Computed values

aniline adsorbed on amorphous SiO2 with 2.1 OSiMe3 and 2.1 OH per nm², molecularly adsorbed at 0.69 per nm² by r2SCAN+rVV10 (remark: distant slab atoms move, so it may depend on the cell's size; one small patch, and a learned potential made the glass; the surface is metastable, as it has a lower form) -> min. d(H···N), H-bond with surface O-H as the donor 1.73 Å, maximum adsorption-induced C–N bond length change 0.020 Å, maximum adsorption-induced N–H bond length change 0.010 Å
O/TiN(111) (1 ML in bulk-continuation N sites, 1/3 of the O present as OH), C atom (in C5H9N2, which has no bond to the surface; bonded to 3 H and N; one of 2 alike) of reacted 1,3-dimethylimidazol-2-ylidene (turned into C5H9N2 (with H from the slab, with no bond to the surface)), coverage = 1.08/nm2 by PBEsol ΔSCF on r2SCAN+rVV10 geometries (remark: its lab check passed, but had no case like this; an idealized termination; other products may be lower; the hole is probably overscreened in this small cell; a charge-transfer final state, so the main line may lie higher) -> BE(C 1s) relative to the Fermi edge with single-line experimental calibration 287.58 eV
am-In₂O₃, O atom (bonded to 4 In; 2.76 Å from the defect) at an O vacancy (charge 0; the missing O was bonded to 4 In; nearest metals In at 1.6 Å, In at 1.8 Å, In at 2.4 Å, In at 2.5 Å and In at 3.7 Å) by LAK on r2SCAN geometries (remark: such values missed their lab check; a learned potential made the glass) -> ¹⁷O quadrupolar coupling constant C_Q 1.63 MHz
HfO₂ (hafnium dioxide) in Pca2₁, #29, arsenic interstitial (Asᵢ) by DD-RSH-CAM (remark: a lower state may be missing; not converged with the cell's size; this method missed its lab check) -> (3+/1+) CTL above the VBM 3.96 eV, (3+/1+) CTL below the CBM 3.14 eV